Ga substituting for Al (10-fold site) in PdAl2 [Pnma] (1 in 16) was studied in DFT (r2SCAN), where its unit-cell parameter a equals 5.490 Å, its lattice parameter b equals 4.090 Å, its c lattice constant equals 8.085 Å, its ⟨d⟩ from the doped site to its 10 NNs equals 2.721 Å and its volume change per atom equals 1.393 %.
A cadmium-on-indium substitution (Cd_In) (site 4 of 5) in monoclinic In₅TlS₆ [P2₁/m, monoclinic] (1 out of 20) was studied in DFT-PBEsol (remark: doubtful: the moment doesn't fit the electron count, so bands are partly filled on this k-mesh), where its total magnetization of the cell equals 0.555 Bohr magnetons and its maximum local spin moment equals 0.056 Bohr magnetons.
Within WC, a sheet of Bi2Sb2Te3Se3 is found to have an EA of 4.94 eV.
Within DFT (r2SCAN), MnRuBiP3 [Pm] is found to have a density of states within about 0.4 eV of the Fermi energy of 0.450 states/eV per atom and a mixing energy relative to MnRuP₄ and MnRuBi₄ in the P2/m structure of 233.2 meV per atom.